Q: What does r²SCAN give for a disordered solid solution of V₀.₂₅Lu₀.₇₅B₂ [#191]?
A: The average nearest-neighbor distance d(V–B) is 2.50 Å and the average nearest-neighbor distance d(Lu–B) is 2.56 Å.